DFT results

formula & symmetry & system & theory & result \\
\hline
SrCa$_{2}$PbTe$_{4}$ & P2/m & - & hybrid DFT (HSE06) & calculated minimum direct band gap 2.744 eV \\
Hf2MnPt9 & P4/mmm & no spin & DFT (PBEsol) & lattice parameter along the a axis 3.933 Å; unit-cell edge length c 11.84 Å; density ρ 19.66 g/cc; nearest-neighbor distance averaged over all atoms 2.753 Å \\
Y2Sb & P4/nmm & - & DFT (PBEsol) & elastic constant C$_{33}$ 156.2 GPa; elastic constant C$_{44}$ 34.74 GPa; Poisson's ratio (Voigt–Reuss–Hill average) 0.256; longitudinal sound speed in the polycrystalline material 4.425 km/s; polycrystalline transverse sound velocity 2.533 km/s; elastic Debye temperature θ$_{D}$ 278.6 K \\
Cs$_{2}$LiCrH$_{6}$ & P$\bar{3}$m1 & spins alternating (10-10) planes & DFT (PBEsol) & mean atomic volume 16.3 Å³/atom \\
L12 PtNi$_{3}$ & - & -1.5% uniaxial strain along [110] & DFT (PBEsol) & DOS near E$_{F}$ (about ±0.2 eV) 1.571 states/eV per atom; average electron speed at the Fermi level 2.623 10⁵ m/s; spin polarization near E$_{F}$ -64.72 %; largest atomic spin magnetic moment 0.747 Bohr magnetons; E$_{strained}$ − E$_{unstrained}$ 2.780 meV/atom; axial stress under uniaxial loading (tensile positive) -4.862 GPa \\
CuZnS2O8 & C2/m & +2.25% biaxial strain in the (001) plane & SevenNet-l3i5 (machine-learned potential) & E$_{strained}$ − E$_{unstrained}$ 4.813 meV/atom; average in-plane stress (tensile positive) 2.865 GPa \\
Na$_{3}$NiO$_{2}$ & P4$_{2}$/mnm & no spin & DFT (PBEsol) & mean atomic volume 15.3 Å³/atom \\
SbN$_{9}$ & R$\bar{3}$ & - & HSE06+D3 & lattice parameter along the a axis 7.200 Å; unit-cell edge length c 20.16 Å; density ρ 2.729 g/cc; nearest-neighbor distance averaged over all atoms 1.260 Å; shortest Sb–neighbor distance in the first coordination shell 2.139 Å; d$_{max}$ from Sb to its first coordination shell 2.139 Å \\